Simulation summary

wurtzite AlN with Mg on 8.33% of the cation sites and Si on 8.33% of the cation sites, (0001) film at -1% biaxial strain, one quasi-random Al40Mg4Si4N48 cell
functional: r2SCAN meta-GGA
remark: not checked against measurements
static permittivity perpendicular to c (at fixed strain): 7.79
static permittivity along c (at fixed strain): 9.17

wurtzite-type AlN with calcium substituted on 16.7% and titanium on 16.7% of the cation sites, (0001) film at -2% biaxial strain, one quasi-random Al32Ca8Ti8N48 cell
functional: DFT-LDA
remark: not checked against measurements
static permittivity perpendicular to c (at fixed strain): 10.45
static permittivity along c (at fixed strain): 12.62

wurtzite AlN with Mg on 8.33% of the cation sites and Hf on 8.33% of the cation sites, (0001) film at +1% biaxial strain, one quasi-random Al40Mg4Hf4N48 cell
functional: r2SCAN meta-GGA
remark: not checked against measurements
static permittivity perpendicular to c (at fixed strain): 8.50
static permittivity along c (at fixed strain): 11.13

wurtzite-type AlN with calcium substituted on 16.7% and hafnium on 16.7% of the cation sites, (0001) film at +3% biaxial strain, one quasi-random Al32Ca8Hf8N48 cell
functional: DFT-LDA
remark: not checked against measurements
static permittivity perpendicular to c (at fixed strain): 10.59
static permittivity along c (at fixed strain): 14.44

cation-deficient wurtzite ZnO with 4.17% of cation sites vacant to compensate Al on 8.33% of cation sites, stress-free, one quasi-random Zn42Al4O48 cell
functional: HSE06 hybrid DFT
remark: not checked against measurements
static permittivity perpendicular to c (at fixed strain): 7.99
static permittivity along c (at fixed strain): 9.17

wurtzite AlN with Sc on 8.33% of the cation sites, (0001) film at -1% biaxial strain, one quasi-random Al44Sc4N48 cell
functional: r2SCAN meta-GGA
remark: not checked against measurements
static permittivity perpendicular to c (at fixed strain): 8.06
static permittivity along c (at fixed strain): 9.73

wurtzite-type AlN with calcium substituted on 25% and titanium on 25% of the cation sites, stress-free, one quasi-random Al24Ca12Ti12N48 cell
functional: r2SCAN meta-GGA
static permittivity perpendicular to c (at fixed strain): 11.03
static permittivity along c (at fixed strain): 13.46

wurtzite-type AlN with calcium substituted on 25% and hafnium on 25% of the cation sites, stress-free, one quasi-random Al24Ca12Hf12N48 cell
functional: DFT-LDA
static permittivity perpendicular to c (at fixed strain): 10.85
static permittivity along c (at fixed strain): 15.57